Computed values

ZnGa₂GeN₄ (I4̄2m, #121) (+4.5% biaxial strain in the (001) plane, other dimensions held) was studied in PBEsol, where its total energy per atom referenced to zero strain equals 52.08 meV per atom and its ⟨σ∥⟩ (tension positive) equals 15.03 GPa. orthorhombic LaGaO₃ (Pnma, #62) (+0.75% biaxial strain in the (001) plane) was studied in CHGNet 0.3.0+D3(BJ) (machine-learned potential), where its total energy per atom referenced to zero strain equals 0.972 meV per atom and its ⟨σ∥⟩ (tension positive) equals 1.688 GPa. WMo₂S₄Te₂ (Cm, #8) (+2% uniaxial strain along [010]) was studied in PET-OMat-S+D3(BJ) (machine-learned potential), where its total energy per atom referenced to zero strain equals 4.061 meV per atom and its tension-positive uniaxial stress equals 3.163 GPa. tetragonal PbTiO3 (P4mm) (+4.5% biaxial strain in the (110) plane, other dimensions held) was studied in LDA, where its total energy per atom referenced to zero strain equals 36.30 meV per atom and its ⟨σ∥⟩ (tension positive) equals 9.482 GPa. K2AgIrCl6 (P-3m1) (-0.5% uniaxial strain along [1-100]) was studied in PBEsol, where its total energy per atom referenced to zero strain equals 0.045 meV per atom and its tension-positive uniaxial stress equals -0.106 GPa. ordered Si₀.₁Ge₀.₉ (I4̄m2, #119) (-1.6% uniaxial strain along [110]) was studied in r2SCAN, where its total energy per atom referenced to zero strain equals 1.933 meV per atom and its tension-positive uniaxial stress equals -1.701 GPa. Bi₂O₂Se (I4/mmm, #139) (+2.4% shear strain between [100] and [001]) was studied in PBEsol, where its total energy per atom referenced to zero strain equals 0.648 meV per atom and its shear stress τ equals 0.475 GPa. Al₄PAs₂Sb (P4̄2m, #111) (-1.2% uniaxial strain along [110]) was studied in PET-OMat-S (machine-learned potential), where its total energy per atom referenced to zero strain equals 1.131 meV per atom and its tension-positive uniaxial stress equals -1.211 GPa. cassiterite (SnO₂) (+1.6% uniaxial strain along [110], other dimensions held) was studied in BEEF-vdW, where its total energy per atom referenced to zero strain equals 3.095 meV per atom and its tension-positive uniaxial stress equals 5.180 GPa. HfSn₄S₆Se₄ (P3m1, #156) (+1.5% biaxial strain in the (0001) plane, other dimensions held) was studied in r2SCAN+D3(BJ)-ATM, where its total energy per atom referenced to zero strain equals 5.227 meV per atom and its ⟨σ∥⟩ (tension positive) equals 2.220 GPa. Within LDA, ordered Mg₀.₅Zn₀.₅O (Pmmn, #59) (-0.75% biaxial strain in the (100) plane) is found to have a total energy per atom referenced to zero strain of 1.298 meV per atom and a ⟨σ∥⟩ (tension positive) of -2.986 GPa. Within rev-vdW-DF2, PtS₂ (R3̄m, #166) (-2.4% biaxial strain in the (0001) plane) is found to have a total energy per atom referenced to zero strain of 14.43 meV per atom and a ⟨σ∥⟩ (tension positive) of -4.932 GPa. ordered Sc₀.₇₅Al₀.₂₅N (Pm3̄m, #221) (+4.5% biaxial strain in the (001) plane) was studied in rSCAN, where its total energy per atom referenced to zero strain equals 51.81 meV per atom and its ⟨σ∥⟩ (tension positive) equals 15.87 GPa. Within r2SCAN+rVV10, GaPOS3 (P1) (+2.4% uniaxial strain along [001]) is found to have a total energy per atom referenced to zero strain of 1.160 meV per atom and a tension-positive uniaxial stress of 0.760 GPa. Within r2SCAN, FrCs₃Br₄ (Cmmm, #65) (-1.5% biaxial strain in the (010) plane) is found to have a total energy per atom referenced to zero strain of 2.378 meV per atom and a ⟨σ∥⟩ (tension positive) of -0.534 GPa. AlZn₃ (R3̄m, #166) (+3% biaxial strain in the (0001) plane, other dimensions held) was studied in PET-OMat-S (machine-learned potential), where its total energy per atom referenced to zero strain equals 10.48 meV per atom and its ⟨σ∥⟩ (tension positive) equals 3.207 GPa. PdSn₂ (Fm3̄m, #225) (-3% uniaxial strain along [001]) was studied in PBEsol (remark: doubtful), where its total energy per atom referenced to zero strain equals 3.188 meV per atom. MgHgSn₂P₄ (I4̄, #82) (+1.6% uniaxial strain along [001]) was studied in r2SCAN, where its total energy per atom referenced to zero strain equals 1.063 meV per atom and its tension-positive uniaxial stress equals 0.860 GPa. TeAsCl (P6₃mc, #186) (+2.4% uniaxial strain along [1-100], other dimensions held) was studied in rVV10, where its total energy per atom referenced to zero strain equals 3.373 meV per atom and its tension-positive uniaxial stress equals 1.602 GPa. CuAgAl₂C₂O₂Cl₈ (P1, #1) (-0.75% uniaxial strain along [010]) was studied in rVV10, where its total energy per atom referenced to zero strain equals 0.125 meV per atom and its tension-positive uniaxial stress equals -0.228 GPa. Within PBEsol, rhombohedral Al₄C₃ (-1.5% uniaxial strain along [1-100], other dimensions held) is found to have a total energy per atom referenced to zero strain of 2.866 meV per atom and a tension-positive uniaxial stress of -5.150 GPa. Cd₄MgZnSe₅Te (Cm, #8) (-3% biaxial strain in the (001) plane) was studied in PET-OMat-S (machine-learned potential), where its total energy per atom referenced to zero strain equals 10.62 meV per atom and its ⟨σ∥⟩ (tension positive) equals -1.971 GPa. Within TM, KGaSnS4 (I-4) (-1.5% biaxial strain in the (001) plane) is found to have a total energy per atom referenced to zero strain of 2.366 meV per atom and a ⟨σ∥⟩ (tension positive) of -0.823 GPa. Within LDA, Cu₂ZnSiSe₂Te₂ (Fmm2, #42) (+2% uniaxial strain along [001]) is found to have a total energy per atom referenced to zero strain of 1.508 meV per atom and a tension-positive uniaxial stress of 1.074 GPa. rhombohedral BaTiO₃ (+3% biaxial strain in the (10-10) plane) was studied in PET-OMat-S (machine-learned potential), where its total energy per atom referenced to zero strain equals 7.948 meV per atom and its ⟨σ∥⟩ (tension positive) equals 3.002 GPa. Within r2SCAN, zircon-type ZrSiO₄ (+2% biaxial strain in the (110) plane) is found to have a total energy per atom referenced to zero strain of 8.489 meV per atom and a ⟨σ∥⟩ (tension positive) of 6.349 GPa. Cs₄TlBr₅ (I4, #79) (+1% biaxial strain in the (001) plane) was studied in MACE-MPA-0 (machine-learned potential), where its total energy per atom referenced to zero strain equals 0.708 meV per atom and its ⟨σ∥⟩ (tension positive) equals 0.229 GPa. Cu5Ga (Cmmm) (+2% biaxial strain in the (001) plane) was studied in r2SCAN+D3(BJ)-ATM (remark: doubtful), where its total energy per atom referenced to zero strain equals 4.124 meV per atom. BeCd₃S₂Se₂ (R3m, #160) (+1% biaxial strain in the (10-10) plane) was studied in BEEF-vdW, where its total energy per atom referenced to zero strain equals 1.067 meV per atom and its ⟨σ∥⟩ (tension positive) equals 0.808 GPa. Within r2SCAN, CsPbTlCl₆ (P312, #149) (-1% biaxial strain in the (11-20) plane) is found to have a total energy per atom referenced to zero strain of 0.195 meV per atom and a ⟨σ∥⟩ (tension positive) of -0.077 GPa. Within PET-MAD-S 1.6 (machine-learned potential), CsRb₂InBr₄ (P2/m, #10) (+3.6% uniaxial strain along [010]) is found to have a total energy per atom referenced to zero strain of 2.263 meV per atom and a tension-positive uniaxial stress of 0.468 GPa. Al₂NP (R3m, #160) (-1.5% biaxial strain in the (0001) plane) was studied in rSCAN, where its total energy per atom referenced to zero strain equals 5.751 meV per atom and its ⟨σ∥⟩ (tension positive) equals -4.129 GPa.